formation of CNH2* and H* from CHNH2* on the Mo/N-terminated β-Mo2N(001) slab
functional: optB88-vdW//rev-vdW-DF2
remark: the same calculation in rev-vdW-DF2 missed its lab check
activation energy from the adsorbed reactant: 0.31 eV

gaseous SiCl2(NEtMe), name: dichloro(ethylmethylamido)silicon
functional: binary-encounter-Bethe (BEB) theory on Hartree-Fock orbitals with an ωB97M-V threshold
remark: not checked against measurements
total ionisation cross section σ_ion for 50 eV electrons: 17.7 Å²
total ionisation cross section σ_ion for 70 eV electrons: 18.8 Å²
total ionisation cross section σ_ion for 100 eV electrons: 18.2 Å²
total ionisation cross section σ_ion for 200 eV electrons: 14.3 Å²
total ionisation cross section σ_ion for 500 eV electrons: 8.28 Å²
total ionisation cross section σ_ion for 1000 eV electrons: 4.99 Å²

low-density amorphous InGaZnO4 (4.75 g/cm³), O atom (bonded to 2 In and 1 Zn at 1.94 to 2.11 Å), quenched sample no. 3, free of defects
functional: HSE06 on r²SCAN geometries
remark: such values missed their lab check; a learned potential made the glass; the sign means little, as η is near 1
oxygen-17 quadrupolar coupling C_Q: -5.39 MHz

Si(111) with one H on each top Si atom, etch step (*Si)SiH2(OH) → *Si(OH) + SiH2(g) (SiH2 leaving), simulation cell with a 1.15 nm² cross-section parallel to the surface
functional: r²SCAN+rVV10
remark: a structure isn't fully relaxed
ZPE correction to ΔEr to the separated products: -0.18 eV

amorphous In-Ga-Zn oxide (In:Ga:Zn = 5:1:3), O atom (bonded to 2 In and 1 Zn at 1.91 to 2.13 Å), defect-free, quenched sample 3
functional: r2SCAN
remark: such values missed their lab check; a learned potential made the glass
oxygen-17 quadrupolar coupling C_Q: 3.32 MHz
asymmetry ηQ of the quadrupole coupling tensor: 0.83

clean NiSi(010) surface (indexed in Pnma with b as the shortest axis), Al atom (in C2H6Al; bonded to H and 2 C, and to 2 Ni of the surface) of reacted AlMe3 (split into C2H6Al (on Ni and Si) and CH3 (on Si)), coverage = 0.89/nm2
functional: r²SCAN on r²SCAN+rVV10 geometries
remark: the thin slab distorts; the surface is metastable, as it has a lower form; other products may be lower
ground-state Bader charge of Al: 2.18 e
Bader charge of Al with the core hole (hole charge included): 1.65 e
number of electrons gained by the adsorbate on core-hole formation from Bader analysis, which overestimates the charge transfer: 1.12

ALD surface step NH3* + I* → NH2* + HI* on the Al-terminated γ-TiAl(110) slab
functional: rev-vdW-DF2
remark: not checked against measurements
reaction energy at infinite separation of the adsorbed species: 1.04 eV

samarium-doped HfO2 in the polar Pca2_1 phase, Sm on 18.8% of cation sites with compensating V_O on 4.69% of O sites, zero pressure, one Hf26Sm6O61 SQS
functional: r2SCAN
remark: not checked against measurements; the polar phase is strongly distorted
average ion-clamped dielectric constant ε∞: 4.57

a 2-atom Ru cluster on θ-TaN(0001), with a full layer of NH in the places of the next N, unreacted with the surface
functional: RPBE
remark: the same calculation in r2SCAN+rVV10 missed its lab check; rests on an intact structure that is metastable against reacting with the surface; an idealized termination; the flat form isn't level
energy of the heaped or upright form less the flat-lying form: -0.77 eV

Y (P63/mmc), slip by 1/3[-1-123] on (11-22)
functional: RPBE on r²SCAN geometries
remark: not checked against measurements
γus (normal and lateral relaxation): 532 mJ/m²

clean Ru(0001) surface, C atom (in CH3; bonded to 3 H, and to 3 Ru of the surface) of the adsorbed product of the step NMe2* → NMe* + CH3* (earlier: NMe2 is adsorbed alone), coverage = 0.99/nm2
functional: r²SCAN ΔSCF on r²SCAN+rVV10 geometries
remark: not checked against measurements; the product may have lower forms
core-level C 1s binding-energy shift (relative to C bonded to 3 H and N in gaseous HNMe2, after adding the adsorbate-free surface's work function): -2.19 eV
initial-state part of the C 1s shift (relative to C bonded to 3 H and N in gaseous HNMe2, after adding the adsorbate-free surface's work function): 1.60 eV
final-state (screening) part of the C 1s shift (relative to C bonded to 3 H and N in gaseous HNMe2, after adding the adsorbate-free surface's work function): -3.79 eV

SiOCH model surface of methylated a-SiO2 (2.8 Si-CH3/nm², 1.4 OH/nm²), reaction OH* + imidazole → N2C3H3* + H2O, 1.45 nm² supercell, gas pressure 10 Pa
functional: transition-state theory on rev-vdW-DF2//r²SCAN+rVV10
remark: this method missed its lab check on sticking probabilities; one patch of a glass that a learned potential made; the slab may have a lower form
log10 of the net rate per site in s⁻¹ at 150 °C, ignoring competing reactions: -15.8
log10 of the net rate per site in s⁻¹ at 250 °C, ignoring competing reactions: -12.8
log10 of the net rate per site in s⁻¹ at 350 °C, ignoring competing reactions: -10.8
log10 of the net rate per site in s⁻¹ at 450 °C, ignoring competing reactions: -9.4

CuAl2 (I4/mcm, #140), Pt at the Cu position
functional: optB86b-vdW on r²SCAN geometries
remark: not checked against measurements
defect formation energy of dissolved Pt, chemical potentials fixed by bulk Pt and bulk Cu: -1.68 eV

4H-SiC, H at the C position, Wyckoff 2a site, 4-fold coordinated by Si, mean neighbour distance 1.89 Å
functional: HSE06
remark: the host's gap may be too narrow
transition level ε(3+/+) measured from the VBM: 0.84 eV
transition level ε(3+/+) measured down from the CBM: 2.29 eV
transition level ε(+/0) measured from the VBM: 1.99 eV
transition level ε(+/0) measured down from the CBM: 1.15 eV
transition level ε(0/-) measured from the VBM: 2.61 eV
transition level ε(0/-) measured down from the CBM: 0.53 eV

InI3 on clean Cu(111), coverage 1.14 × 10¹⁴ cm⁻², molecular state
functional: r²SCAN+rVV10 in VASP
remark: this method missed its lab check; partly dissociated, with a bond stretched by over 18%; counts from the monomer, though the vapour can be largely dimers; at best metastable, as a reacted form is lower in r2SCAN+rVV10
ΔE_ads (negative means binding): -3.34 eV

clean Mo(110) surface, S atom (in C4H4S; bonded to C, and to 2 Mo of the surface) of reacted thiophene (rearranged), coverage = 0.89/nm2
functional: r²SCAN on r²SCAN+rVV10 geometries
remark: other products may be lower
ground-state Bader charge of S: -0.41 e
Bader charge of S with the core hole (hole charge included): -0.39 e
number of electrons gained by the adsorbate on core-hole formation from Bader analysis, which overestimates the charge transfer: 0.82

polar orthorhombic (Pca21) Hf0.5Zr0.5O2 with Mg on 3.12% of the cation sites and compensating vacancies on 1.56% of the O sites, (001) film at -1% biaxial strain, one quasi-random Zr16Hf15MgO63 cell, uniform polarization reversal through the tetragonal structure
functional: r²SCAN+rVV10
remark: this method missed its lab check; real films switch at far lower fields
theoretical intrinsic coercivity from the steepest slope of the polarization-reversal path, forward: 11.6 MV/cm
homogeneous-switching coercive field from the path's steepest slope, backward: 10.5 MV/cm

the gas-phase dissociative electron attachment e⁻ + GaH(AsH3) → GaH⁻ + AsH3
functional: PBE0-D3(BJ)//ωB97X-D3(BJ)
remark: not checked against measurements
Eth (thermochemical, 0 K): 0.05 eV

isolated slab with 8 metal-atom layers built from bulk ferroelectric Pca21 HfO2 in the (011) orientation, polar axis c, with 1 × (O²⁻ added on the positive face and O²⁻ taken off on the negative face) per 37 Å² cell
functional: r²SCAN on r²SCAN+rVV10 geometries
remark: not checked against measurements
parent-crystal ΔE vs. bulk monoclinic (P21/c): 61.7 meV per cation

AlFI2* → AlFI* + I* on Al/Rh-terminated RhAl(110)
functional: harmonic transition-state theory on rev-vdW-DF2
remark: this method missed its lab check on barriers; a bond is so stretched that an adsorbate may be little more than its pieces
log10(k1/s⁻¹), forward step, T = 200 °C: 10.7
log10(k1/s⁻¹), forward step, T = 300 °C: 11.0
log10(k1/s⁻¹), forward step, T = 400 °C: 11.3

a-InGaZnO (In:Ga:Zn = 1:1:2), In atom (bonded to 6 O at 2.09 to 2.27 Å), quenched sample no. 1, free of defects
functional: HSE06 on r²SCAN geometries
remark: such values missed their lab check, which had only other elements; a learned potential made the glass
C_Q(¹¹⁵In): 221 MHz

Ge-I, B at a substitutional site adjacent to the vacancy, at the measured lattice, charge 0, spin 1/2, about Cs symmetry, nucleus: B with 3 Ge at 2.08 Å, part of the defect, 4.39 Å from the atom with the most spin
functional: HSE06
remark: sensitive to the k-mesh; in a test radical the isotropic part was over 25% off the all-electron value
boron-11 hyperfine tensor eigenvalue closest to zero: 1.23 MHz
boron-11 HFC principal value (second largest in magnitude): 1.24 MHz
¹¹B principal hyperfine component Azz (largest in magnitude): 2.00 MHz
core-polarization contribution to the ¹¹B isotropic hyperfine coupling constant: 0.01 MHz

loss of one H atom from adsorbed (CH3)3CNH2 to the Rh(111) surface, leaving CH3C(CH2)(CH3)NH2* and H*
functional: rev-vdW-DF2
remark: not checked against measurements
reaction energy at infinite separation of the adsorbed species: -0.02 eV

CH3CH(CH)CH3 adsorbate on the Al/Ni-terminated NiAl(110) facet
functional: optB88-vdW//rev-vdW-DF2
remark: the same calculation in rev-vdW-DF2 missed its lab check
formation energy relative to CH4(g) and H2(g): 3.15 eV

vacancy of W beside O on Se's site in free-standing monolayer 2H-WSe2
functional: HSE06
remark: a lower bound, as the guest's own compounds aren't counted; not checked against measurements
E^f(q = 0) at the W-rich limit, O chemical potential set by gaseous O2: 3.25 eV
E^f(q = 0) at the Se-rich limit, O chemical potential set by gaseous O2: 2.27 eV

V_O near the a-Hf0.5Zr0.5O2/a-SiO2 interface, distance to interface 1 = 5.6 Å, in a-Hf0.5Zr0.5O2, Zr coordination number 3
functional: HSE06
remark: one site in one model
integrated spin density in charge state +2: 0.00 μ_B
d(Zr–Zr), shortest across the vacancy in the +2 charge state: 3.18 angstrom

O-atom loss on electron ionization of gaseous NbO2Cl (products: NbOCl⁺ + O + 2 e⁻)
functional: B2GP-PLYP-D3(BJ)//ωB97X-D3(BJ)
remark: not checked against measurements
Eth (thermochemical, 0 K): 14.70 eV

gas-phase DEA channel SiCl3(OCH2CF3) + e⁻ → SiCl3⁻ + OCH2CF3
functional: r²SCAN-D4//ωB97X-D3(BJ)
remark: not checked against measurements
Eth (thermochemical, 0 K): 1.97 eV

an isolated pair of neutral K and Zr atoms, lowest electronic state found, spin-unrestricted
functional: scalar-relativistic r²SCAN
Nα − Nβ at R = 1.3 Å: 3
Nα − Nβ at R = 1.4 Å: 3
Nα − Nβ at R = 1.5 Å: 3
Nα − Nβ at R = 1.6 Å: 3
Nα − Nβ at R = 1.8 Å: 3
Nα − Nβ at R = 2 Å: 3

one W atom on free-standing pristine monolayer 1H-WS2
functional: RPBE on r²SCAN+rVV10 geometries
remark: not checked against measurements; a trap on the path costs more to leave; assumes that the spin changes freely
ΔE‡ for passage through the sheet, relative to the landing site: 2.31 eV

zinc-blende InP (F-43m, #216), vacancy on the P sublattice, total spin moment of 0 μB in the +3 charge state and 1 μB in the +2 charge state
functional: HSE06
remark: one charge is never the lowest (negative U)
transition level ε(3+/2+) measured from the VBM: 0.46 eV
transition level ε(3+/2+) measured down from the CBM: 0.89 eV

the gas-phase dissociative ionization e⁻ + TiCpH3 → TiH3⁺ (rearranged) + Cp + 2 e⁻
functional: B2GP-PLYP-D3(BJ)//ωB97X-D3(BJ)
remark: not checked against measurements
Eth (thermochemical, 0 K): 11.17 eV